First-principles data

Task: estimate the GGA-PBEsol result for Co2AgPd (P21/m).
Answer: density of states within about 0.2 eV of the Fermi level 0.811 states/eV per atom, spin polarisation near the Fermi level -63.28 % and largest spin moment on one atom 1.837 μB

Task: estimate the GGA-PBEsol result for η-AuSn4 (Ccce) (+1% uniaxial strain along [010]).
Answer: density of states within about 0.2 eV of the Fermi level 0.437 states/eV per atom and uniaxial stress, positive in tension 0.376 GPa

Task: estimate the OFR2 result for Ba2PtO2F2 (I4/mmm).
Answer: density of states within about 0.2 eV of the Fermi level 0.447 states/eV per atom

Task: estimate the WC result for B2 CoGa (Pm-3m) (+1.5% biaxial strain in the (111) plane).
Answer: density of states within about 0.2 eV of the Fermi level 0.733 states/eV per atom and mean Fermi velocity 2.574 10⁵ m/s

Task: estimate the MS-B86bl result for Sc3NiCu2Al3 (P-62m).
Answer: density of states within about 0.2 eV of the Fermi level 0.539 states/eV per atom

Task: estimate the r²SCAN result for Ti6TlInN2 (P4/mmm) (remark: doubtful: the average over energy may be far from the value at the Fermi level itself, and can even change the other way).
Answer: density of states within about 0.2 eV of the Fermi level 0.987 states/eV per atom

Q: What does WC give for U2BiN2 (I4/mmm) (+2.4% biaxial strain in the (001) plane, other dimensions held)?
A: The density of states within about 0.2 eV of the Fermi level is 1.784 states/eV per atom, the spin polarisation near the Fermi level is 95.32 % and the largest spin moment on one atom is 1.407 μB.

Q: What does MGGAC give for Ti6IrBi (Pm-3)?
A: The density of states within about 0.2 eV of the Fermi level is 0.952 states/eV per atom.

Q: What does rev-vdW-DF2 give for V2CrTe6 (C2/m) (remark: doubtful)?
A: The density of states within about 0.2 eV of the Fermi level is 0.498 states/eV per atom, the spin polarisation near the Fermi level is -30.12 % and the largest spin moment on one atom is 2.257 μB.

Task: estimate the r²SCAN result for ordered LaGe0.25Si0.75 (Pmm2) (+1.5% biaxial strain in the (001) plane, other dimensions held).
Answer: density of states within about 0.2 eV of the Fermi level 0.866 states/eV per atom, energy relative to the unstrained cell 5.793 meV/atom and mean in-plane stress, positive in tension 2.311 GPa

Task: estimate the GGA-PBEsol result for Ta4Os (I4/m).
Answer: density of states within about 0.2 eV of the Fermi level 0.584 states/eV per atom, shear modulus (Hill average) 94.24 GPa, Young's modulus (Hill average) 250.8 GPa, elastic constant C11 355.0 GPa, elastic constant C12 174.8 GPa and elastic constant C13 197.9 GPa

Q: What does LDA give for PdCoNiAuIn6 (Pm) (-1.5% biaxial strain in the (001) plane)?
A: The density of states within about 0.2 eV of the Fermi level is 0.372 states/eV per atom.

Q: What does HSE06 give for CsKGa2Pb2 (P4mm) (remark: doubtful: the k-mesh, or the interpolation on it, may be too coarse)?
A: The density of states within about 0.2 eV of the Fermi level is 0.184 states/eV per atom.

Task: estimate the LDA result for Hf2ZrSe4Te2 (Cm) (at 2 GPa).
Answer: density of states within about 0.2 eV of the Fermi level 0.200 states/eV per atom

Q: What does GGA-PBEsol give for Ru9Al (P-6m2) (-1% biaxial strain in the (11-20) plane)?
A: The density of states within about 0.2 eV of the Fermi level is 0.759 states/eV per atom, the energy relative to the unstrained cell is 5.568 meV/atom and the mean in-plane stress, positive in tension is -6.677 GPa.

Task: estimate the HSE03 result for IrAg2Cu2Al5 (Cm).
Answer: density of states within about 0.2 eV of the Fermi level 0.234 states/eV per atom

Task: estimate the r²SCAN result for Zr3TaSn2 (P-3m1).
Answer: density of states within about 0.2 eV of the Fermi level 0.577 states/eV per atom

Q: What does rSCAN give for ordered Ta0.75Nb0.25N (Imm2) (-0.5% biaxial strain in the (010) plane)?
A: The density of states within about 0.2 eV of the Fermi level is 0.033 states/eV per atom.

Q: What does SCAN give for hexagonal palladium monotelluride (+3.38% shear strain between [0001] and [1-100])?
A: The density of states within about 0.2 eV of the Fermi level is 0.490 states/eV per atom and the mean Fermi velocity is 6.091 10⁵ m/s.

Task: estimate the GGA-PBEsol result for Y2FeAu (P4/mmm) (remark: doubtful).
Answer: density of states within about 0.2 eV of the Fermi level 1.033 states/eV per atom, mean Fermi velocity 3.311 10⁵ m/s, largest spin moment on one atom 1.512 μB and magnetocrystalline anisotropy (positive for an easy axis) -0.252 meV/atom

Task: estimate the GAM result for Sn2HgSeTe2 (I4/mmm) (on the lattice of Pb2HgSeTe2).
Answer: density of states within about 0.2 eV of the Fermi level 0.088 states/eV per atom

Task: estimate the LDA result for hafnium digermanide (Cmcm) (+2% uniaxial strain along [001]).
Answer: density of states within about 0.2 eV of the Fermi level 0.293 states/eV per atom

Task: estimate the AM05 result for AlRuNi2C (P4/mmm).
Answer: density of states within about 0.2 eV of the Fermi level 0.499 states/eV per atom

Q: What does HSE06 give for Mg2ZrAu (I4/mmm)?
A: The density of states within about 0.2 eV of the Fermi level is 0.326 states/eV per atom.